Simulation summary

compound, symmetry, system, experiment, functional, remark, result
Zn3S2Se, P3m1, -, -, HSE06@PBE, -, calculated band-gap energy 2.68 eV
InSe, -, "isolated sheet, ε_biax = +1% in plane", -, PET-OMat-S (machine-learned potential), -, lowest optical phonon frequency at Γ (imaginary shown as negative) 62.12 1/cm
ordered Ga0.375Al0.625N, P3m1, "P3m1 ordering, 12% unlike pairs", -, HSE06@PBE, -, calculated lowest direct bandgap 4.014 eV
Mg2SiGeN4, Pc, +0.75% biaxial strain in the (010) plane, -, MACE-MPA-0 (machine-learned potential), -, V/N 11.6 Å³ per atom
RbSrLaTeO6, F-43m, +0.8% (111) biaxial strain, -, PET-OMAD-S (machine-learned potential), "doubtful: the cells may differ in a second way, such as a distortion that only some of them made, so their differences needn't come from the stated change", E_strained − E_unstrained -10.24 meV/atom; half-trace of the in-plane stress tensor (compression negative) -0.510 GPa
MnFe6Co, I4/mmm, -, -, MEAM (force field), -, V/N 11.7 Å³ per atom
ordered Mo0.5W0.5Co2, P-6m2, -, -, PET-OMat-S (machine-learned potential), -, Hill shear modulus 106.8 GPa; Hill-averaged Young's modulus 274.3 GPa; C11 373.4 GPa; C12 130.4 GPa; C13 137.3 GPa; C33 351.1 GPa
Li3NO4, Pnma, -, -, mBJ, -, calculated band-gap energy 7.94 eV
Fe5NiO8, R-3m, -, -, GGA-PBE, not the ground state; doubtful, cell length a 5.758 angstrom; lattice parameter c 14.41 angstrom; crystal density 5.609 g/cm^3; mean nearest-neighbour (NN) spacing 1.929 angstrom; minimum distance from Fe to its nearest neighbors 1.904 angstrom; longest Fe bond length in the first coordination shell 1.997 angstrom
ordered MgS0.5Se0.5, R-3m, -2.4% (11-20) biaxial strain, -, GGA-PBEsol, -, directionally averaged hole effective mass (harmonic mean) 0.395 mₑ; E_strained − E_unstrained 10.76 meV/atom; half-trace of the in-plane stress tensor (compression negative) -3.956 GPa
B2 RuSc, Pm-3m, -, Young's modulus 155 GPa (B2), SevenNet-l3i5 (machine-learned potential), -, Hill shear modulus 41.64 GPa; Hill-averaged Young's modulus 113.8 GPa; C11 225.6 GPa; C12 99.60 GPa; C44 31.38 GPa; ν (Hill average) 0.366
La2ScAlO6, I4/m, +1.6% biaxial strain in the (001) plane, -, GGA-PBE, doubtful, directionally averaged hole effective mass (harmonic mean) 1.112 mₑ